Computed values

[LDA] In2GaP2As (I-4m2), +3% biaxial strain in the (001) plane: energy relative to the unstrained cell = 12.46 meV/atom, mean in-plane stress, positive in tension = 2.659 GPa